formula, system, theory, remark, lower limit of log10 r_uptake(Cu(111)) − log10 r_uptake(SiOCH) at 150 °C, upper limit of log10(R_Cu(111)/R_SiOCH) for uptake at 150 °C
"bare Cu(111) versus methylated amorphous SiO2 (a model of SiOCH), with 2.8 Si-CH3 and 1.4 OH per nm²", "initial uptake of bis(ethylcyclopentadienyl)ruthenium after the inhibitor bis(dimethylamino)dimethylsilane (100 Pa; a layer with a one-molecule gap in each cell wherever it stays, which leaves SiOCH with none), precursor pressure of 10 Pa", transition-state theory on r2SCAN+rVV10 (no better than guessing on published processes), "this method missed its lab check on sticking probabilities; first steps on ideal surfaces, not a film's selectivity; one patch of a glass that a learned potential made; the limits are for a further step that takes 1 s or no time; the slab may have a lower form; this approach missed its lab check on selectivity; uptake on Cu(111) may be too high; uptake on SiOCH may be too high", 16.4, 22.8